TiVO4 (P212121) was studied in r2SCAN, where its average distance between V and its 6 nearest neighbours equals 1.940 Å.

Within r2SCAN, the point defect Hf_Pt in Cu3Au-type Pt₃V (1/24 substitution) is found to have a N(E) within ~0.4 eV of EF of 0.820 states/eV per atom, a spin polarization ratio near the Fermi energy of 65.49 %, a total spin moment per cell of 13.53 μ_B and a maximum local spin moment of 1.877 μ_B.

The point defect Cu_Si⁰ (3-fold site) in orthorhombic Cu₄La₂CaSi₄ (Immm) (33-atom supercell, referenced to the pure elements) was studied in r2SCAN, where its defect formation energy equals 1.44 eV.

Within PBEsol, orthorhombic Sn₂Pt₃CoU₄ (Amm2) is found to have a magnetic moment per atom of 0.62 Bohr magnetons per atom.

Within mTASK, monoclinic MgSiPAs (010) (Cc) (thickness t = 12.4 Å) is found to have an IP of 5.50 eV.

Within MS-PBEl, a (001)-oriented film of NiScMg (~8 Å thick, indexed on the ordered crystal's axes, outermost Mg replaced by Cd) is found to have a N(E) within ~0.2 eV of EF of 0.835 states/eV per atom.

Within HSE06, Sn5PbSiO8 (P1) (close pair) (remark: doubtful: the cells may differ in a second way, such as a distortion that only some of them made, so their differences needn't come from the stated change) is found to have an energy of the pair relative to the two isolated defects of -0.431 eV.

Within HSE06, the point defect V_Ca⁰ in rhombohedral AuPd₃Ca₂ (R3̄m) (supercell of 24 atoms) is found to have a N(E) within ~0.4 eV of EF of 0.303 states/eV per atom.

orthorhombic Al₃Co₃CuTa₂ (Amm2) was studied in PBEsol, where its average volume per atom equals 13.3 Å3/atom.

The (001) surface of MgIr2O6 (P42/mnm) (18.5 Å film) was studied in HSE06, where its calculated E_gap equals 0.00 eV.

Within HSEsol, orthorhombic Al₃AgSc₄ (Pmmm) is found to have a N(E) within ~0.4 eV of EF of 0.472 states/eV per atom.

Within HSE06, tetragonal Cd₂SPo (I4̄2d) is found to have a formation energy from the elements of -0.54 eV/atom.

K3Ag3Sb2 (R-3m) was studied in PBEsol, where its average volume per atom equals 29.9 Å3/atom.

The point defect Ru_Co⁰ in tetragonal CoRu₃TaTi₃ (P4mm) (32-atom supercell, referenced to the pure elements) was studied in r2SCAN, where its defect formation energy equals -0.60 eV.

The point defect Oᵢ⁰ in orthorhombic Al₂Ga₃B₃P₈ (P222) (32-atom supercell, referenced to the pure elements) was studied in r2SCAN, where its defect formation energy equals -2.04 eV.

Within r2SCAN, a (100)-oriented film of InSrP (~7 Å thick, indexed on the ordered crystal's axes) is found to have a work function φ of 3.73 eV.